Computed values

| Compound | Case | Functional | Remark | ¹¹⁹Sn isotropic hyperfine parameter [MHz] | Axial component b of the tin-119 hyperfine tensor (A∥ = A_iso + 2b) [MHz] |
|---|---|---|---|---|---|
| tetragonal rutile SnO2 | pair made of an Al-for-Sn substitution and an O monovacancy, charge +2, spin 1/2, about Cs symmetry, nucleus: Sn with 6 O at 2.04 to 2.08 Å, 4.63 Å from the atom with the most spin | r²SCAN on HSE06 geometries | the isotropic part lacks core polarization | 18.2 | 0.39 |